Crystal & Functional & Remark & Valence offset (film less substrate) [eV] & Conduction offset (film less substrate) [eV] & experimental value \\
\hline
C2/c Nb2O5(111) on Ibam Ba2ZnSb2(010) & r2SCAN+rVV10 with HSE06 band edges & - & -3.78 & -0.29 & - \\
InSb (100) deposited on CaBr2 (010) & r2SCAN+rVV10 with HSE06 band edges & - & 3.08 & -2.72 & - \\
P-4m2 AlGaAs2(100) [zincblende (110)] on Immm RbO(001) & r2SCAN+rVV10 with HSE06 band edges & - & -0.52 & -2.27 & - \\
Pnma SrZrO3(101) on Pm-3m SrTiO3(100), fit 2 & r2SCAN+rVV10 with HSE06 band edges & this method missed its lab check & -0.45 & 1.52 & the interface of SrZrO3 with SrTiO3: valence band offset 0.5 eV (SrTiO3's edge is the higher) \\
MgSiN2 (010) deposited on CaSb2O6 (10-12) & r2SCAN+rVV10 with HSE06 band edges & - & 2.65 & 3.43 & - \\
cubic CdSe (110) deposited on ScVO4 (100) & r2SCAN+rVV10 with HSE06 band edges & - & 2.57 & -0.18 & - \\
CuInS2 (103) deposited on AgGaS2 (103), fit 2 & r2SCAN+rVV10 with HSE06 band edges & not checked against measurements & 0.51 & -0.57 & - \\
Pnma GeS(100) on P-3m1 CaMg2N2(10-11) & r2SCAN+rVV10 with HSE06 band edges & - & 0.27 & -1.34 & - \\